Simulation summary

crystal & symmetry & case & method & lowest zone-center optical phonon frequency (negative if imaginary) [1/cm] & ⟨ε_∞⟩ & direction-averaged n(0) \\
\hline
Rb4HCl2Br & P2/m & cell parameters taken from Cs4HCl2Br & DFT (r2SCAN) & 11.34 & 2.215 & 1.488 \\